Computed values

We ran TASK on TaMoSSe3 (P3m1) and found that its mean density of states in a window of roughly ±0.2 eV centred on EF is 0.375 states/eV per atom.
When C4 Nb1 Ta1 V2 (No. 10) is calculated with OFR2, the mean density of states in a window of roughly ±0.2 eV centred on EF is 0.425 states/eV per atom.
We ran DFT (PBEsol) on palladium monogermanide (No. 198) (remark: doubtful: the average over energy may be far from the value at the Fermi level itself, and can even change the other way) and found that its mean density of states in a window of roughly ±0.2 eV centred on EF is 0.301 states/eV per atom.
When Al2 Ba1 Ca1 Zn2 (No. 164) is calculated with r2SCAN meta-GGA, the mean density of states in a window of roughly ±0.2 eV centred on EF is 0.407 states/eV per atom.
When As1 Nb1 Ni1 (No. 189) (on the lattice of MoNiAs) is calculated with DFT (PBEsol), the mean density of states in a window of roughly ±0.2 eV centred on EF is 0.566 states/eV per atom.
We ran rev-vdW-DF2 on Ag1 Au1 Pt2 (No. 10) (+2% biaxial strain in the (001) plane, other dimensions held) and found that its mean density of states in a window of roughly ±0.2 eV centred on EF is 0.560 states/eV per atom, its ⟨vF⟩ is 5.549 10⁵ m/s, its elastic strain energy is 16.97 meV atom⁻¹ and its mean in-plane stress (negative in compression) is 7.992 GPa.
We ran rSCAN on Ag2 As2 Ba1 (No. 123) and found that its mean density of states in a window of roughly ±0.2 eV centred on EF is 0.351 states/eV per atom.
When Al1 Cu1 (No. 131) is calculated with DFT (PBEsol) (remark: doubtful), the mean density of states in a window of roughly ±0.2 eV centred on EF is 0.259 states/eV per atom.